First-principles data

| formula | symmetry | method | formation energy [eV per atom] | expt. |
|---|---|---|---|---|
| Sr₂N | R3̄m | rev-vdW-DF2 | -0.68 | - |
| Ti4V7WO28 | R3 | r2SCAN | -2.72 | - |
| Ga3O3(PO4) | R3m | r2SCAN+rVV10 | -2.26 | - |
| CuCd₂AlTe₄ | I4̄2m | r2SCAN | -0.48 | - |
| Sn₂Te₂Se | R3̄m | LDA | -0.26 | - |
| CaFeO(AsO₄) | C2/c | r2SCAN+U | -2.15 | - |
| trigonal Ge₂Sb₂Te₅ | - | r2SCAN+D4 | -0.07 | formation enthalpy = -96.16 kJ/mol (layered tetradymite-like, 298 K, silver-saturated, extrapolated from 455-505 K, EMF of galvanic cells) |
| CoHF₃ | P2₁/c | r2SCAN+rVV10 | -1.97 | - |